{"compound": "gas-phase reaction AlEt3(AsH3) → AlEt3 + AsH3", "method": "r²SCAN-D4//PBE0-D3(BJ)", "remark": "this method missed its lab check", "bond dissociation enthalpy at 298 K [kJ/mol]": 36.3}
{"compound": "isolated neutral Rb–Pt atom pair", "system": "lowest potential curve found, separated-atom asymptote set to zero", "method": "scalar-relativistic MP2", "remark": "not checked against measurements", "interaction energy (0.5 Å apart) [eV]": 3377.1, "interaction energy (0.6 Å apart) [eV]": 1796.2, "interaction energy (0.7 Å apart) [eV]": 1037.3, "interaction energy (0.8 Å apart) [eV]": 625.9, "interaction energy (0.9 Å apart) [eV]": 382.1, "interaction energy (1 Å apart) [eV]": 234.9}
{"compound": "isolated neutral Rh–La atom pair", "system": "lowest potential curve found, separated-atom asymptote set to zero", "method": "scalar-relativistic ωB97M-V", "remark": "not checked against measurements", "interaction energy (1.4 Å apart) [eV]": 30.29, "interaction energy (1.5 Å apart) [eV]": 15.67, "interaction energy (1.6 Å apart) [eV]": 6.568, "interaction energy (1.8 Å apart) [eV]": -2.288, "interaction energy (2 Å apart) [eV]": -4.998}
{"compound": "pristine Ir(111)", "system": "O atom (bonded to C, and to Ir of the surface) of intact adsorbed acetic acid, areal coverage of 0.98 per square nanometer", "method": "r²SCAN+rVV10", "bond length O-C [Å]": 1.24, "bond length O-Ir (to the surface) [Å]": 2.14, "height above the adsorbate-free surface's top heavy atom [Å]": 2.2}
{"compound": "W at the Σ11 (332)[1-10] symmetric tilt grain boundary in bcc Mo", "system": "solute coverage of one atom per 0.93 nm²", "method": "r2SCAN meta-GGA", "remark": "this method missed its lab check", "segregation energy from a substitutional site in bulk Mo (negative if bound) (most stable site) [eV]": 0.01}
{"compound": "OH on the clean rutile TiO2(110) surface", "system": "molecular adsorption, coverage 0.87 nm⁻²", "method": "r²SCAN+rVV10", "remark": "a self-trapped state could be lower; the gap nearly closes, so it's sensitive to the cell and method; a bond of the surface opens", "deformation energy of the surface [eV]": 2.08, "deformation energy of the adsorbate [eV]": 0.00, "interaction energy of the deformed adsorbate and surface [eV]": -3.43, "nonlocal dispersion term of the adsorption energy [eV]": -0.10, "zero-point energy change on adsorption [eV]": 0.12, "highest harmonic wavenumber of the adsorbate [cm-1]": 3765}
{"compound": "reaction Ru(acac)3* → Ru(CH3C(O)CHC(CH2)O)(acac)2* + H* on Ru(0001) precovered with 0.6 acac per nm²", "system": "1.59 nm² cell, acac: acetylacetonate", "method": "optB88-vdW//rev-vdW-DF2", "remark": "the same calculation in rev-vdW-DF2 missed its lab check on clean surfaces' barriers", "activation barrier from the adsorbed reactant [eV]": 0.26, "energy of the transition state less that on the clean surface, both relative to the gas [eV]": -0.09}
{"compound": "the gas-phase dissociative electron attachment e⁻ + MoCl4(NH2) → MoCl4 + NH2⁻", "method": "PBE0-D3(BJ)//ωB97X-D3(BJ)", "remark": "not checked against measurements", "thermochemical threshold energy at 0 K [eV]": 1.57}
{"compound": "amorphous InGaZnO4 generated with a cooling rate of 270 K/ps", "system": "Zn atom (bonded to 4 O at 1.89 to 2.09 Å), defect-free quenched configuration #1", "method": "r2SCAN meta-GGA", "remark": "such values missed their lab check; a learned potential made the glass", "quadrupole coupling C_Q of ⁶⁷Zn [MHz]": -26.5, "field-gradient asymmetry η": 0.66}
{"compound": "(Ca, Si) co-doped layered hexagonal AlN with 8.33% Ca and 8.33% Si on the cation sites, layers held flat", "system": "0 GPa, Al40Ca4Si4N48 quasirandom supercell, single configuration", "method": "DFT-LDA", "remark": "not checked against measurements", "lattice constant a [Å]": 3.325, "lattice constant c [Å]": 4.142}
{"compound": "substrate-free HfO2 film with a thickness of 5 cation layers, cut parallel to the (111) plane of the polar Pca21 crystal", "system": "polarization along c, H2O adsorbed on both sides, 2 per side per 45 Å² surface cell", "method": "one-shot HSE06 on r²SCAN+rVV10 orbitals and geometries", "remark": "this method missed its lab check; sensitive to the arrangement of H; the k-mesh can miss a band edge", "ionisation energy (from the bulk band edge, polarization's positive face) [eV]": 7.17, "ionisation energy (from the bulk band edge, polarization's negative face) [eV]": 8.81}
{"compound": "gaseous osmium tetroxide (OsO4)", "system": "Os atom (bonded to 4 O), free gas-phase molecule", "method": "RPBE ΔSCF on r²SCAN+rVV10 geometries", "remark": "its lab check passed, but lacked some of these elements; its calibration, in a metal, may not carry over; functionals disagree widely; less sure for a transition metal in a compound", "core-level Os 4f7/2 binding energy (from the vacuum level, calibrated to one measured line) [eV]": 64.44}
{"compound": "vacuum-separated ZrO2 (111) slab containing 3 cation planes and constructed from the nonpolar orthorhombic structure (space group Pbcn)", "system": "indexed with a = 5.0 Å, b = 5.6 Å, c = 5.2 Å, no adsorbates", "method": "PBEsol on r²SCAN+rVV10 geometries", "remark": "not checked against measurements; the Pbcn crystal isn't quite a minimum; the film left that phase as it relaxed, and what it became depends on the search", "excess energy per surface area (mean of both faces, relative to the crystal) [J/m²]": 1.045, "energy relative to the bulk monoclinic (P21/c) phase [meV per cation]": 683.3, "magnitude of the difference between its faces' vacuum levels [eV]": 0.00}
{"compound": "gas-phase dissociative ionization e⁻ + Hf(CF3)(OMe)3 → Hf(OMe)3⁺ + CF3 + 2 e⁻", "method": "B2GP-PLYP-D3(BJ)//ωB97X-D3(BJ)", "remark": "not checked against measurements", "thermochemical threshold energy at 0 K [eV]": 9.41}
{"compound": "amorphous multicomponent oxide with In, Ga and Zn cations in a mole ratio of 1:3:2", "system": "O atom (bonded to 3 Ga and 1 Zn; to 3 Ga without the defect; 3.33 Å from the defect) at an O vacancy (charge +2; the missing O was bonded to 1 In, 1 Ga and 1 Zn; nearest metals Zn at 1.7 Å, Ga at 2.0 Å, In at 2.3 Å, Ga at 2.6 Å and Ga at 2.8 Å)", "method": "LAK on r²SCAN geometries", "remark": "such values missed their lab check; a learned potential made the glass; the sign means little, as η is near 1", "quadrupole coupling C_Q of ¹⁷O [MHz]": 2.98}
{"compound": "elementary step cyclo[CCHCHCHCHCH]_ads → CHCHCHCHCHC_ads at the N/Ti-terminated TiN(100) surface", "method": "RPBE//rev-vdW-DF2", "activation barrier from the adsorbed reactant [eV]": 2.97}
{"compound": "diamond cubic Si", "space_group": "Fd-3m", "system": "point defect Cd_i, charge +1, spin 1/2, about Td symmetry, nucleus: Si with 4 Si at 2.35 Å, 9.73 Å from the atom with the most spin, mean of 12 alike", "method": "HSE06 hybrid DFT", "remark": "this charge is never the stable one; probably depends on the cell's size; the isotropic part lacks core polarization", "isotropic ²⁹Si hyperfine coupling a [MHz]": -3.63, "axial ²⁹Si hyperfine coupling b (A∥ = a + 2b) [MHz]": -0.28}
{"compound": "P21/c-phase ZrO2 with 6.25% of cation sites Gd, 3.12% of cation sites Ce and 1.56% of O sites vacant to compensate charge", "system": "0 GPa, Zr29Gd2CeO63 quasirandom supercell, single configuration", "method": "HSE06 hybrid DFT", "remark": "not checked against measurements; 4f levels left out", "calculated band gap (counting any defect levels) [eV]": 3.79}
{"compound": "decomposition of chemisorbed or physisorbed AlH2Cl to surface-bound AlH2 and Cl on Al/Rh-terminated RhAl(110)", "method": "rev-vdW-DF2", "remark": "this method missed its lab check", "activation barrier from the adsorbed reactant [eV]": 0.63, "energy of the transition state relative to the gas-phase reactant [eV]": -2.51}
{"compound": "4H-SiC", "space_group": "P63mc", "system": "Co on Si's site, 4H polytype, hexagonal (h) Si site, charge -2, 3 unpaired electrons, no free-carrier scattering, 1e20 defects/cm³, averaged over directions", "method": "HSE06 (partly with r²SCAN force constants) + T-matrix and Boltzmann transport", "remark": "the same calculation in r2SCAN missed its lab check on dopants that give free carriers; the defect's scattering is probably a little low; leaves out scattering by the defect's spin or reorientation; from a small supercell, whose images affect the defect strongly", "reduction of the lattice thermal conductivity at 300 K [%]": 52, "added thermal resistivity at 300 K [m K/kW]": 2.3}
{"compound": "gas-phase reaction Si(OMe)3(OiPr) → Si(OMe)2(OiPr) + OMe", "method": "a collision-limit estimate on ωB97M-V//PBE0-D3(BJ)", "remark": "not checked against measurements", "log10 of an upper bound on the high-pressure rate constant in s⁻¹ (200 °C)": -37.9, "log10 of an upper bound on the high-pressure rate constant in s⁻¹ (300 °C)": -27.8, "log10 of an upper bound on the high-pressure rate constant in s⁻¹ (400 °C)": -20.8}
{"compound": "Ir-for-Ni substitution in amorphous Ni55W45", "system": "sample mean, one value per site", "method": "r2SCAN meta-GGA", "remark": "not checked against measurements; a learned potential made the glass", "substitution energy (against bulk Ir and bulk Ni) [eV]": -0.26}
{"compound": "gas-phase H2 activation by PtCl2(CO) through oxidative addition to yield PtH2Cl2(CO)", "method": "ωB97X-D3(BJ)", "remark": "a species has a lower, rearranged form", "reaction entropy at 298 K and 1 bar [J/(mol K)]": -104.2, "zero-point contribution to the reaction enthalpy [kJ/mol]": 15.8}
{"compound": "Al/Ir-terminated IrAl(110) with adsorbed Al(CH2CHCH2)Cl2", "method": "rev-vdW-DF2", "remark": "this method missed its lab check", "adsorption energy (negative if bound) [eV]": -2.89, "formation energy (against Al(s), CH4(g), HCl(g) and H2(g)) [eV]": -1.64}
{"compound": "the gas-phase dissociative electron attachment e⁻ + SiCl(OMe)3 → Si(OMe)3⁻ + Cl", "method": "ωB97M-V//ωB97X-D3(BJ)", "remark": "not checked against measurements", "thermochemical threshold energy at 0 K [eV]": 3.73}
{"compound": "rock salt MgO", "system": "point defect Pt_Mg, neutral defect with 2 unpaired electrons, concentration 1 × 10²⁰ cm⁻³", "method": "PBEsol (partly with r²SCAN force constants) + T-matrix and Boltzmann transport", "remark": "the same calculation in r2SCAN missed its lab check; leaves out scattering by the defect's spin or reorientation", "reduction of the lattice thermal conductivity at 300 K [%]": 31, "added thermal resistivity at 300 K [m K/kW]": 8.1}
{"compound": "Cu2O", "space_group": "Pn-3m", "system": "As on Cu's site", "method": "HSE06 hybrid DFT", "distance from the As atom to its nearest neighbour, O (charge -2) [Å]": 1.78, "displacement of the As atom from the lattice site (charge -2) [Å]": 0.85}
{"compound": "cubic Y2O3", "space_group": "Ia-3", "system": "Na migration by the interstitial mechanism, path: the lowest for long-range travel, charge +1", "method": "r2SCAN meta-GGA", "remark": "a rival form or path lies close; not checked against measurements", "migration barrier at a hydrostatic volume change of -1.5% [eV]": 1.190, "migration barrier at a hydrostatic volume change of +1.5% [eV]": 1.087, "migration barrier at -2% biaxial strain in the (001) plane in the most favourable orientation [eV]": 1.147, "migration barrier at +2% biaxial strain in the (001) plane in the most favourable orientation [eV]": 1.004, "migration barrier at -1% strain under uniaxial stress along [110] in the most favourable orientation [eV]": 1.097, "migration barrier at +1% strain under uniaxial stress along [110] in the most favourable orientation [eV]": 1.081}
{"compound": "clean NiSi(010) (Pnma setting, b the shortest axis)", "system": "F atom (bonded to C) of intact adsorbed CF, areal coverage of 0.89 per square nanometer", "method": "r²SCAN+rVV10", "remark": "the thin slab distorts; the surface is metastable, as it has a lower form; a bond of the surface opens", "bond length F-C [Å]": 1.37, "height above the adsorbate-free surface's top heavy atom [Å]": 2.3}
{"compound": "gaseous W(NtBu)2(NEt2)2", "method": "PBE0-D3(BJ)", "dipole moment [D]": 0.69, "HOMO energy [eV]": -5.59, "calculated HOMO-LUMO gap [eV]": 5.32, "zero-point energy [kJ/mol]": 1394.7, "standard entropy at 298 K [J/(mol K)]": 785, "harmonic wavenumber of the strongest infrared band [cm-1]": 1303}
{"compound": "a-SiO2 with an OH site density of 4.1 sites/nm²", "system": "reaction O-H* + RuO4 → O-RuO3(OH)* at a full inhibitor layer of butanoic acid (bound by nPrCOOH + OH* → C4H7O2* + H2O; 3.4 per nm²), less one molecule per cell,, cell footprint 1.45 nm², gas pressure set to 10 Pa", "method": "transition-state theory on rev-vdW-DF2//r²SCAN+rVV10", "remark": "not checked against measurements; one patch of a glass that a learned potential made; the slab has a lower form; with estimated vibrations", "log10 of the rate constant of the reaction from the adsorbed state in s⁻¹ (250 °C)": 1.5}
{"compound": "amorphous multicomponent oxide with In, Ga and Zn cations in a mole ratio of 2:1:2", "system": "In atom (with a share of the trapped electrons; neighbours O at 2.17, 2.17, 2.37, 2.47 and 2.56 Å; nearest metal In at 2.79 Å; 3.9 Å from the defect) at an O vacancy holding one H (charge -1; as H on metal; the missing O was bonded to 1 In, 1 Ga and 1 Zn; nearest metals Ga at 1.9 Å, Zn at 1.9 Å, In at 2.2 Å, In at 3.5 Å and Ga at 3.5 Å)", "method": "HSE06 on r²SCAN geometries", "remark": "such values missed their lab check, which had only other elements; a learned potential made the glass; it may ionize in a larger cell; metals trap two of the electrons, and in HSE06 such forms are almost never as stable as charge +1", "quadrupole coupling C_Q of ¹¹⁵In [MHz]": -369, "field-gradient asymmetry η": 0.59}